DFT results

According to r2SCAN meta-GGA, La5ScSb3 (I4/mmm) has a magnetic moment per atom of 0.24 μ_B/atom.

According to r2SCAN+rVV10, SrMnSb2 (Imm2) has a calculated band-gap energy of 0.11 eV.

According to r2SCAN meta-GGA, MgS2O7 (P21/c) has a cell volume per atom of 12.9 Å3/atom.

According to r2SCAN+rVV10, NiTeSe (P3m1) has a formation energy per atom of -0.29 eV atom⁻¹.